First-principles data

According to GGA-PBEsol, monoclinic CaNi3ZnAl in #10 has an electronic density of states near the Fermi level (within about 0.2 eV) of 0.564 states/eV per atom, a G_Hill of 59.04 GPa, a VRH Young's modulus of 151.1 GPa, a VRH Poisson's ratio of 0.280, an isotropic aggregate V_P of 5.730 km/s and a transverse elastic wave velocity in the polycrystal of 3.170 km/s.

At the HSE06 level, rhombohedral MgGa2TiO6 in #146 shows a softest optical mode frequency at q = 0 (negative if unstable) of 156.6 cm^-1.

At the LDA level, NaHg2GaTe4 in I-42m shows a calculated electronic band gap of 0.00 eV.

According to rVV10, orthorhombic MoSe3 in #62 has a volume of 27.4 Å^3/atom.

According to GGA-PBEsol, trigonal B2Al4P3As3 in #156 (remark: doubtful: the gap is so narrow that the bands may be inverted) has a m_e* of 0.19 m_0.

At the CHGNet 0.3.0 (machine-learned potential) level, zinc-blende AlAs in #216 (uniaxial [110] strain of +3%, laterally clamped) shows a strain energy E_s of 5.486 meV per atom and a uniaxial stress (tension positive) of 2.248 GPa.

At the r²SCAN level, tetragonal Ir3Ge in #140 shows a volume of 14.3 Å^3/atom.

At the PET-OMat-S (machine-learned potential) level, tetragonal W2CoRu5 in #139 shows an elastic constant C44 of 206.5 GPa, a Γ-point frequency of the computational cell's topmost phonon branch of 253.6 cm^-1, a VRH Poisson's ratio of 0.278, an isotropic aggregate V_P of 5.951 km/s, a transverse elastic wave velocity in the polycrystal of 3.300 km/s and a Θ_D (elastic) of 454.5 K.

At the r²SCAN level, Mg3ZnSe4 in Amm2 shows a calculated E_g (direct) of 2.731 eV.

Experiment gives La2O3 (C-form, Ia-3) an optical gap of 5.6 eV (film, onset of strong absorption, UV absorption edge). At the HSE06 level, hexagonal La2O3 in P-3m1 (+2.4% biaxial strain in the (10-10) plane) shows a calculated E_g (direct) of 5.376 eV.

At the PET-OMat-S (machine-learned potential) level, Hg3SSe2 in C2/c shows a volume of 30.9 Å^3/atom.

At the HSE06 level, cubic Ca2Ir in #225 shows an electronic density of states near the Fermi level (within about 0.2 eV) of 0.670 states/eV per atom and an average Fermi velocity of 4.820 10⁵ m/s.

At the GGA-PBEsol level, trigonal TaNb3VN5 in #156 shows an elastic constant C33 of 829.2 GPa, an elastic constant C44 of 235.7 GPa, a VRH Poisson's ratio of 0.222, an isotropic aggregate V_P of 8.320 km/s, a transverse elastic wave velocity in the polycrystal of 4.973 km/s and a Θ_D (elastic) of 754.7 K.

According to GGA-PBEsol, TiSiO4 in P2/c (remark: doubtful) has a hole eff. mass (directional harmonic avg.) of 1.627 m_0.

At the PET-OMat-S (machine-learned potential) level, trigonal Mg3Pt2ZnSi2 in #156 shows an elastic constant C44 of 48.28 GPa, a VRH Poisson's ratio of 0.266, an isotropic aggregate V_P of 4.993 km/s, a transverse elastic wave velocity in the polycrystal of 2.820 km/s and a Θ_D (elastic) of 365.3 K.

At the SevenNet-l3i5 (machine-learned potential) level, trigonal CsLiGeF6 in #149 (biaxial ε_∥ = -1.5%, (0001) plane) (remark: without LO-TO splitting) shows a top zone-centre optical mode of 573 cm^-1.

According to rVV10, monoclinic NaTaOCl4 in #5 (biaxial ε_∥ = -0.8%, (100) plane) has a longest O bond length in the first coordination shell of 1.927 angstrom and an out-of-plane strain ε_⊥ for the (100) orientation of 0.504 %.

At the GGA-PBEsol level, hexagonal MgMoN2 in #194 (biaxial ε_∥ = +3%, (10-10) plane) (remark: without LO-TO splitting) shows a top zone-centre optical mode of 739 cm^-1.

According to r²SCAN, cubic Hf3Sb in #223 has an electronic density of states near the Fermi level (within about 0.2 eV) of 1.111 states/eV per atom.

According to r²SCAN, tetragonal CsAgZnTe2 in #119 (remark: without LO-TO splitting) has a top zone-centre optical mode of 154 cm^-1.

According to TPSS, trigonal Na2SnAs2 in #164 has a volume of 24.9 Å^3/atom.

According to AM05, orthorhombic Al2InGaAsSb3 in #38 has a bulk modulus B of 50 GPa.

At the HSE06 level, CaPtSiGe2 in I4mm (+1.2% biaxial strain in the (110) plane) shows a volume of 19.2 Å^3/atom.

At the r²SCAN level, Pd2Pt2Al in C2/m shows a volume of 14.8 Å^3/atom.